First-principles data

When Al1 Ga2 In1 O6 (#146) is calculated with LDA, the B0 is 210 GPa.